First-principles data

BiNiSe (001) surface in P2_13, thickness t = 9.2 Å
functional: HSE06
near-Fermi-level density of states (DOS, window half-width ≈ 0.2 eV): 0.343 states/eV per atom

YTi2Co2 in I4/mmm, (100) surface, 12.3 Å film
functional: r²SCAN+rVV10
near-Fermi-level density of states (DOS, window half-width ≈ 0.2 eV): 0.944 states/eV per atom

PdPtSi (010) surface in Amm2, thickness t = 9.3 Å
functional: r2SCAN
near-Fermi-level density of states (DOS, window half-width ≈ 0.2 eV): 0.264 states/eV per atom

CuPd3 in P6_3/mmc
functional: rMS-RPBEl
near-Fermi-level density of states (DOS, window half-width ≈ 0.2 eV): 1.102 states/eV per atom

Pd2Pt4Mg2B, (101) slab, ~9 Å thick ({111} of the parent cubic lattice), outermost Mg replaced by Hg
functional: LDA
remark: doubtful
near-Fermi-level density of states (DOS, window half-width ≈ 0.2 eV): 0.586 states/eV per atom

MoW2ZrN2 (110) surface in P4mm, thickness t = 8.5 Å
functional: HSE12+SOC
near-Fermi-level density of states (DOS, window half-width ≈ 0.2 eV): 0.388 states/eV per atom

ZrCoSi in Pnma, (100) surface, 9.6 Å film
functional: vdW-DF-cx
near-Fermi-level density of states (DOS, window half-width ≈ 0.2 eV): 0.707 states/eV per atom

ScYGe2 in Pmc2_1
functional: PBEsol
near-Fermi-level density of states (DOS, window half-width ≈ 0.2 eV): 0.479 states/eV per atom
G_Hill: 62.85 GPa
Hill Young's modulus E_H: 153.6 GPa
Hill-averaged Poisson ratio: 0.222
longitudinal sound velocity v_l (polycrystalline): 5.559 km/s
polycrystalline transverse sound velocity: 3.323 km/s